First-principles data

I-doped ZnO (P63mc, 1.39% of O sites substituted, 5.9×10²⁰ cm⁻³), periodic array of neutral dopants, at the undoped r2SCAN lattice, no spin-orbit coupling; LAK on r²SCAN geometries (remark: not checked against measurements); doped-to-undoped band velocity ratio at the Fermi surface, corrected for supercell band folding 1; spectral weight of the band crossing EF after unfolding 97 %; fraction of the band's weight on iodine at the Fermi surface 0.8 %; contribution of the replaced host atom to the band at the Fermi surface before doping 0.7 %
crystalline CuCl2 (space group C2/m), etch reaction CuCl2(s) + Htfac(g) → CuCl(tfac)(g) + HCl(g) (tfac = trifluoroacetylacetonate); r²SCAN+rVV10; overall reaction energy per removed atom 1.62 eV
CuAl (space group C2/m), Cl at a vacancy of Cu near Cu on Al's site, replacing one 2d Al atom, cell with β = 125°; GGA-PBEsol (remark: not checked against measurements); formation energy relative to that of off-center Cl on Al's site, at the 2d Al site -0.13 eV
SiH3CH3(ads) → CH3(ads) + SiH3(ads) on Pt(111); harmonic transition-state theory on optB88-vdW//rev-vdW-DF2 (remark: the same calculation in rev-vdW-DF2 missed its lab check on barriers; it probably has a faster way to split; only an estimate, as no saddle converged; a reactant or product has no intact minimum); common logarithm of the rate constant of the back reaction in s⁻¹ per site, at 300 °C and unit coverages 3.0
O vacancy with added 2 F near the interface of SiO2 on the polar faces of 4H-SiC, 0.7 Å into the amorphous SiO2 from interface 2, the C face, (000-1), of 4H-SiC against SiO2; HSE (remark: one site in one model; its depth differs with its charge; this method missed its lab check); defect level (0/-2) above EV of 4H-SiC 2.59 eV
free-standing TiO2 in the rutile structure (P42/mnm, (110) slab, thickness = 6 cation layers), 2×1 cell, bare, doped with 1 Zn for Ti and 1 O vacancy per 38 Å² cell, dopants in the middle layers; one-shot HSE06 on r²SCAN+rVV10 orbitals and geometries (remark: not checked against measurements); solution energy (taking up wurtzite ZnO and giving off rutile TiO2) 1.573 eV per Zn
amorphous 3:1:1 indium-gallium-zinc oxide, In atom (bonded to 5 O; to 6 O without the defect; 2.47 Å from the defect) at an O vacancy (charge +2; the missing O was bonded to 3 In and 1 Zn; nearest metals In at 2.5 Å, In at 2.6 Å, Zn at 2.7 Å, In at 2.9 Å and In at 3.4 Å); r²SCAN (remark: such values missed their lab check, which had only other elements; a learned potential made the glass); ¹¹⁵In quadrupole coupling C_Q (eQV_zz/h) 198 MHz; EFG asymmetry parameter η 0.47
diamond cubic Si (space group Fd-3m), Zn on Si's site next to interstitial Cr, charge +1, spin 3/2, about C3v symmetry, nucleus: Si with 4 Si at 2.35 to 2.36 Å, 4.7 Å from the atom with the most spin, mean of 3 alike; PBEsol on HSE06 geometries (remark: may be spin-contaminated; the isotropic part lacks core polarization); isotropic hyperfine interaction with the ²⁹Si nucleus -3.75 MHz; ²⁹Si anisotropic hyperfine parameter b (with A∥ = a + 2b) -0.23 MHz
reaction CoCp(CO)2(g) + 2 Si2Cl6(g) + 5/2 H2(g) → CoSi(s) + 3 SiCl4(g) + CH3CH2CH3(g) + C2H2(g) + 2 CO(g); ωB97M-V with measured sublimation enthalpies and rev-vdW-DF2's formation energy of the solid (remark: this method missed its lab check); heat of reaction at 298 K (ΔH) -1.87 eV
tetragonal SrTiO3(001) (TiO2 termination), clean at the outset, after O→F exchange of 2.5 O per nm² with 2 F per O removed, removal of one surface atom as TiF4(g), 1.21 nm² cell; HSE06//r²SCAN+rVV10 (remark: not checked against measurements; an upper bound); removal energy at the easiest site found, with any ligands taken from the surface 4.63 eV
Si3Ge (P-4m2) at a substitutional Tl doping level of 1.5×10²¹/cm³ (4.17% of Si positions), ordered alloy, periodic array of neutral dopants, site beside 2 Si and 2 Ge, at the undoped r2SCAN lattice, site symmetry mm2, no spin-orbit coupling; LAK on r²SCAN geometries (remark: not checked against measurements; another form is close in energy, and other methods may prefer it); dopant-induced energy shift of the lowest-lying state split from the valence-band edge -0.872 eV; SW of the lowest VBM sublevel 8 %; valence band edge shift due to doping (second split component from the bottom) -0.743 eV; spectral weight (SW) of the second lowest of the levels split from the top of the valence band 11 %; third-lowest valence band edge sublevel shift on doping 0.335 eV; SW of the third-lowest valence-band-edge sublevel 40 %
surface reaction SiI3N(C(CH3)(NCH(CH3)2))(CH(CH3)2)(ads) → iPr-amd(ads) + SiI3(ads) on the Co/Si termination of CoSi2(110), iPr-amd: N,N'-diisopropylacetamidinate; optB88-vdW//rev-vdW-DF2 (remark: not checked against measurements; a lower, chelated state may have been missed); reaction energy E_rxn, non-interacting separate adsorbates -1.90 eV